Simulation summary

When rs-Zn<sub>0.67</sub>Mg<sub>0.33</sub>O doped with 4.17 cat.% Na and compensated by V_O on 2.08% of the O sites (fully relaxed, single Zn<sub>30</sub>Mg<sub>16</sub>Na<sub>2</sub>O<sub>47</sub> SQS) is calculated with r2SCAN meta-GGA (remark: the same calculation in r2SCAN+rVV10 missed its lab check), the energy relative to the wurtzite phase is 28.7 meV per formula unit.